Calculations on an O atom (neighbours In at 2.19 Å (which has 5 O), In at 2.25 Å (5 O), In at 2.29 Å (5 O), In at 2.32 Å (6 O); 1.68 Å from the defect) at an O vacancy (charge +2; the missing O was bonded to 4 In; nearest metals In at 2.0 Å, In at 2.3 Å, In at 2.5 Å, In at 2.6 Å and In at 3.1 Å) in amorphous multicomponent oxide with In, Ga and Zn cations in a mole ratio of 4:1:1 with HSE06 ΔSCF on r²SCAN geometries (remark: not checked against measurements; a learned potential made the glass; includes a lasting rearrangement of the glass; without the cell's charged background, about 0.2 eV higher per unit of positive charge) yield an O 1s BE shift vs. mean O BE of the defect-free film of 0.13 eV.

With r²SCAN+rVV10//rev-vdW-DF2, we obtain for Cl transfer to the surface (WCl₆* → WCl₅* + Cl*) on the Si-terminated (112) slab of tetragonal WSi₂ with a preadsorbed I layer of 4.8 atoms nm⁻² (lateral cell area: 1.24 nm²) (remark: the same calculation in rev-vdW-DF2 missed its lab check on clean surfaces' barriers; the saddle has no imaginary mode on a rigid slab; the layer rearranges into a higher form than its reference, and a lower one may exist) a transition-state level on the energy profile, with the gas-phase reactant as zero of -0.39 eV.

With rev-vdW-DF2, we obtain for SiH3N(CH3)2 adsorbed on Ni/Si-terminated NiSi(111) precovered with 0.6 iPr-dad per nm² (1.54 nm² cell, iPr-dad: 1,4-diisopropyl-1,4-diazabutadiene) (remark: this method missed its lab check on clean surfaces; an adsorbed state may be short-lived) an adsorbate binding energy (negative = attractive) of -1.27 eV.

With r²SCAN, we obtain for Mg/Ta co-doped tetragonal Hf₀.₅Zr₀.₅O₂ (P42/nmc) with 3.12% Mg and 6.25% Ta on the cation sites (zero external stress, random alloy modelled by one Zr₁₅Hf₁₄Ta₂MgO₆₄ SQS) (remark: not checked against measurements; the tetragonal cell is distorted, and is tetragonal only on average) a shortest pseudocubic lattice parameter of 5.076 Å, an intermediate edge length of the pseudocubic cell of 5.077 Å and a length of the longest pseudocubic cell edge of 5.216 Å.

Calculations on chromium incorporated on the silicon sublattice (Cr(Si)) in Mo₃Si (Pm-3n) (chemical-potential range limited by precipitation of the pure elements or by vacancies forming spontaneously, without other compounds as competing phases) with RPBE on r²SCAN geometries (remark: not checked against measurements) yield a heat of solution of bulk chromium at the Mo-rich limit of 0.64 eV and a heat of solution of bulk chromium at the Si-rich limit of 1.87 eV.

With r²SCAN+rVV10, we obtain for a freestanding ZrO₂ membrane with (-101) faces and 8 cation layers, derived from the monoclinic P21/c polymorph (4 H₂O adsorbed on each surface per 35 Å² cell) (remark: not checked against measurements; some molecules are loosely bound and turn easily; sensitive to the arrangement of H) a change in ionization potential relative to the bare film (from the bulk VBM, averaged over both surfaces) of 0.33 eV.

With r²SCAN, we obtain for a boron–scandium defect pair (B(Al)–Sc(Al)) in wurtzite AlN (lowest-energy configuration for each charge state) (remark: not checked against measurements) an Ω_rel for q = -1 with E_F at the valence-band maximum of -1.2 Å3, a relaxation volume for q = -1, E_F at the CBM of -8.0 Å3, a linear strain dependence of the formation energy under in-plane biaxial tension on (001), defect charge -1, Fermi level pinned at the valence band edge of -149 meV/%, a strain derivative of the defect formation energy for uniaxial stress along [100] (tensile strain positive), charge state -1, E_F at the VBM, minimum over defect orientations of -81 meV/% and an upper limit over orientations of the formation energy vs. tensile strain slope, uniaxial stress along [100], charge -1, Fermi energy at the valence band edge of -36 meV/%.

With r²SCAN+rVV10//rev-vdW-DF2, we obtain for the reaction SiCl3I* → SiCl3* + I* on Si/Ti-terminated C54-TiSi2(131) (axes a < b < c) (remark: the same calculation in rev-vdW-DF2 missed its lab check; an adsorbate has partly split; it probably has a faster way to split) an activation energy from the adsorbed reactant of 0.07 eV.

With HSE06 ΔSCF, we obtain for an O atom (bonded to 2 Si at 1.62 to 1.66 Å with an angle of 155°; 2.9 Å from the defect's centre; 0.4 Å into the amorphous SiO2 from the interface) at a Si dangling bond (backed by two O and one Si) with added NH2 (charge 0; 1.7 Å into the amorphous SiO2 from the interface) in a stack of SiO₂ on (110) silicon (remark: atoms' shifts narrowly missed their lab check; one small model of the interface) a ΔE_B(O 1s) referenced to the average line position inside the a-SiO₂ layer without the defect of -0.73 eV.

With r²SCAN + T-matrix and Boltzmann transport, we obtain for magnesium incorporated on the carbon sublattice (Mg(C)) in zinc-blende SiC (zero net charge, vacancy-interstitial-type complex with magnesium off-center, concentration 1x10^20 cm^-3) (remark: this method missed its lab check; may not be converged in the phonon mesh) a k_L (T = 300 K, boundary scattering length 20 nm) of 23.9 W/(m K), a k_L (T = 300 K, boundary scattering length 100 nm) of 44.2 W/(m K) and a k_L (T = 300 K, boundary scattering length 1000 nm) of 71.7 W/(m K).

With RPBE//rev-vdW-DF2, we obtain for the reaction Mo(CH2CHCH2)Cp(CO)2* → Mo(CH2CCH2)Cp(CO)2* + H* on Mo(111) (remark: the barrier may be far too high, as the path may not begin at the reactant's lowest pose) an activation energy from the adsorbed reactant of 0.88 eV and a transition-state level on the energy profile, with the gas-phase reactant as zero of -1.17 eV.

With HSE06, we obtain for a hydrogen–oxygen defect pair (Hᵢ–Oᵢ) in bixbyite In₂O₃ (Ia-3) (N↑ − N↓ equivalent to 1 μB at q = 0 and 0 μB at q = -1) (remark: one charge is never the lowest (negative U)) an acceptor ionization energy (0/-) of 1.59 eV and an E_c − ε(0/-) of 1.02 eV.

With a mean-field microkinetic model on rev-vdW-DF2 (worse than guessing on published processes), we obtain for thermal (non-plasma) ALD of ZrAl₃ on Al-terminated ZrAl₃(110) with the D0₂₃ structure, using ZrF₄, AlCl₃ and H₂ in sequence (doses: 10 Pa for 2 s then 100 Pa for 10 s then 100 Pa for 10 s, with 5 s purges) (remark: this model missed its lab check; no growth of ZrAl3, with solid ZrCl2 favoured; that may be false, as this functional puts deposition too far uphill; growth may be false, as a reactant would probably just condense) a net growth per cycle (GPC) of Al at 200 °C of 0.00 atoms/nm² and a net growth per cycle (GPC) of Zr at 200 °C of 0.00 atoms/nm².

Calculations on an intermediate of the gas-phase ligand exchange Ta(CH3O)5 + SiH3N(CH3)2 → Ta(N(CH3)2)(CH3O)4 + SiH3OCH3 (singlet, with both the old and the new bonds) with PBE0-D3(BJ)//ωB97X-D3(BJ) (remark: not checked against measurements) yield an enthalpy change from the free reactants at 298 K of -61.5 kJ mol⁻¹.

Calculations on O-site vacancy in 3:1 In:Ga amorphous oxide (cation atomic ratio) (180-atom cell, configuration 5) with HSE06 + transition-state theory with r²SCAN prefactors (remark: a learned potential made the glass; not checked against measurements; corrected for the glass's own relaxation) yield a log10 of the defect diffusion coefficient in cm²/s for charge state +2 at 100 °C of -21.2 and a log10 of the defect diffusion coefficient in cm²/s for charge state +2 at 200 °C of -17.0.

With HSE06-D3(BJ)//r²SCAN+rVV10, we obtain for the etch step (*Ge)GeH3 → *GeH + GeH2(g) (GeH2 leaving; once the site has reacted with 2 H2) on hydrogen-terminated germanium (111) with one Ge-H bond per top-layer atom (1.25 nm² slab model) (remark: its k-points omit Γ, so the gap may be too wide; the saddle covers only part of the step) a calculated transition-state bandgap of the thin slab with surface states of 1.52 eV.